Computed values

trigonal As1 Ca1 Mg1 Sb1 Zn1 (P3m1, #156) (temperature: 300, mass of: Ca, mass: 24.3) was studied in Boltzmann equation in PET-MAD, on a structure that the potential relaxed and DFT didn't, with Ca's mass set to 24.3, where its off-diagonal share of the phonon thermal conductivity at 300 K (BTE, machine-learned force field, mass of one atomic species changed) equals 2.27 %, its four-phonon scattering fraction for heat-carrying phonons at 300 K (BTE, MLIP, one element's mass changed) equals 8.0 %, its Λ50 at 300 K (phonon BTE, MLIP, mass of one element changed) equals 46.5 nm, its κ_lat(300 K) along the a axis from the BTE with MLIP force constants and mass substitution on one element equals 3.97 W m⁻¹ K⁻¹, its b-axis lattice thermal conductivity κ_lat at 300 K with mass substitution on one element (machine-learned interatomic potential, phonon BTE) equals 3.97 W m⁻¹ K⁻¹ and its κ_lat,c (300 K, BTE, ML potential, mass substitution on one element) equals 2.35 W m⁻¹ K⁻¹.